DFT results

| formula | symmetry | case | functional | PBEsol-calculated adhesion work with the zinc (0001) surface [J m⁻²] | wetting ratio with the zinc (0001) surface calculated using the PBEsol functional |
|---|---|---|---|---|---|
| N₃Ti₄Zn | #194 | partner: Zn(0001) | PBEsol | 3.06 | 3.17 |